zinc indium germanide (ZnInGe3) (Cm, monoclinic) / PET-OMAD-S (machine-learned potential) / heat of formation: 0.14 eV per atom
TiSi5C6 (R3, rhombohedral) / RPA@r2SCAN / heat of formation: -0.23 eV per atom
AlPS2Se2 (P1, triclinic) / DFT (LDA) / heat of formation: -0.50 eV per atom
BaMg2Zn intermetallic (R3m, rhombohedral) / DFT (r2SCAN) / heat of formation: -0.07 eV per atom
lithium iridium oxide (Li3IrO4) (Cmmm, orthorhombic) / RPA@r2SCAN (remark: not the ground state) / heat of formation: -1.59 eV per atom
sodium thallium selenide (NaTlSe2) (P-6m2, hexagonal) / SCAN / heat of formation: -0.63 eV per atom
AgCuAl intermetallic (Cc, monoclinic) / DFT (r2SCAN) / heat of formation: -0.07 eV per atom
scheelite-type lead molybdate / DFT (r2SCAN) / heat of formation: -1.98 eV per atom; vs measured: formation enthalpy = -1051.9 kJ/mol (wulfenite, 298.15 K)